Crystal & Case & Functional & Remark & Result \\
\hline
clean Si(111)-2×2 with adatoms & band of the rock of SiH2 bonded to Cl and Si (mixed with the motion of the slab's own bonds; one mode per cell) at the reacting site after the step SiH2Cl2(g) → SiH2Cl* + Cl* (at an adatom and the nearest rest atom (bare Si and bare Si)), 1.5 nm² cell & PBEsol & the product may have lower forms & harmonic vibrational frequency 456 cm-1 \\
InGaZnO₄ in a low-density amorphous state at 4.75 g/cm³ & O atom (bonded to 2 In, 1 Ga and 1 Zn; 3.78 Å from the defect) at interstitial H (charge -1; as a hydroxyl; nearest metals Zn at 2.4 Å, Zn at 2.4 Å, Zn at 2.5 Å, Zn at 2.5 Å and Ga at 2.6 Å) & r2SCAN & not checked against measurements; a learned potential made the glass; it may ionize in a larger cell; metals trap two of the electrons, and in HSE06 such forms are almost never as stable as charge +1; without the cell's charged background, about 0.2 eV higher per unit of positive charge; with the core hole its sign may differ & initial-state chemical shift of the O 1s binding energy from its mean in the defect-free film 0.23 eV; change in the atom's initial-state O 1s binding energy on introducing the defect 0.09 eV \\
the reaction CHCC* → CH* + C2* on Si-terminated NiSi2(111) & - & rev-vdW-DF2 & this method missed its lab check; the surface itself rearranges; a much lower path may exist & intrinsic activation energy of the surface step, from the adsorbed reactant 1.95 eV \\
reaction FeF(CO)₂⁺(g) → FeF(CO)(g) + CO⁺(g) & - & ωB97M-V//ωB97X-D3(BJ) & not checked against measurements & dissociation energy at 0 K 7.49 eV \\